Calculated properties

We ran LAK on r2SCAN geometries on an O atom (bonded to 2 Ga and 2 Zn; 3.95 Å from the defect) at interstitial H (charge -1; as H on metal; nearest metals Zn at 1.7 Å, Ga at 1.8 Å, Ga at 3.0 Å, Zn at 3.3 Å and Ga at 3.3 Å) in amorphous InGaZnO4 (cooled at 3 K/ps) (remark: such values missed their lab check; a learned potential made the glass; usually not the lowest form at this charge; includes a lasting rearrangement of the glass) and found that its quadrupole coupling C_Q of ¹⁷O is 4.30 MHz.